Simulation summary

With DFT-HSE06, we obtain for cubic Ca2Sn (Fm-3m) a cell volume per atom of 36.1 Å3/atom.

Calculations on ScTaAg8 intermetallic (P4/m, tetragonal) with MACE-MPA-0 (machine-learned potential) yield a stiffness matrix element C44 of 50.17 GPa, a polycrystalline Poisson's ratio ν (Hill average) of 0.346, a longitudinal sound velocity vl (polycrystalline) of 3.823 km/s, a polycrystalline transverse sound velocity of 1.855 km/s and a Debye temperature from elastic constants of 237.2 K.

With MACE-MPA-0+D3(BJ) (machine-learned potential), we obtain for zirconium titanium platinum silicide (ZrTiPt2Si2) (P-4m2, tetragonal) a ΔEf of -0.96 eV per atom.

With DFT (LDA), we obtain for Ca2Co4Si2GeSb (Amm2, orthorhombic) (remark: doubtful: it includes the strain energy of another functional's geometry) an E_mix (ref. CaCo2SiGe and CaCo2SiSb, both I4mm) of 10.75 meV/atom.

Calculations on lanthanum nickel germanide (LaNiGe) (I4_1md, tetragonal) with r²SCAN+rVV10 yield a cell volume per atom of 20.9 Å3/atom.

Calculations on Ag2TaNb5O16 (P1) with DFT-PBEsol yield a bulk modulus B of 129 GPa.

Calculations on Ag2In2SeS3 (C2, monoclinic) with evGW0@r²SCAN yield a calculated energy band gap of 1.18 eV.

With optB86b-vdW, we obtain for La2FeCoO6 (R-3) a net magnetization of 0.50 μ_B/atom.

With r²SCAN+D3(BJ), we obtain for bismuth selenobromide (P6_3mc, hexagonal) (under biaxial strain of +0.75% in the (0001) plane) a lowest ω_opt(Γ) (< 0 if imaginary) of 18.20 cm-1.

Calculations on indium chromium oxide (InCrO2) (R-3m, rhombohedral) (biaxially strained by +1.5% in the (11-20) plane, cell otherwise fixed) with DFT-r2SCAN yield a mean NN distance of 2.081 Å, a d_min(In–first shell) of 2.292 Å and a first-shell In bond distance (max.) of 2.292 Å.

With CAM-B3LYP, we obtain for LiLuS2 (R-3m) a calculated energy band gap of 5.70 eV.

With DFT-HSE06, we obtain for Ca2Mg3Ga intermetallic (R-3m, rhombohedral) a cell volume per atom of 26.2 Å3/atom.

Calculations on ZnGa intermetallic (R-3m, rhombohedral) with PBEsol+SOC yield a cell volume per atom of 15.9 Å3/atom.

With SevenNet-l3i5 (machine-learned potential), we obtain for MgZn3Te2SSe (Amm2, orthorhombic) a Voigt–Reuss–Hill shear modulus of 19.14 GPa, an E_Hill of 50.93 GPa, a maximum zone-centre phonon frequency ω_max of the modelled cell of 330.4 cm-1, an E_mix (ref. MgZn3S3Se and MgZn3Te3Se, both Amm2) of 1.761 meV/atom, a polycrystalline Poisson's ratio ν (Hill average) of 0.330 and a longitudinal sound velocity vl (polycrystalline) of 4.057 km/s.

With DFT-PBEsol, we obtain for BaLaS2F (P4/nmm) (remark: without LO-TO splitting) a top zone-centre optical mode of 365 cm-1.

Calculations on InAl3P2Sb2 (P3m1, trigonal) with DFT-HSE06 (remark: without LO-TO splitting) yield a top zone-centre optical mode of 433 cm-1.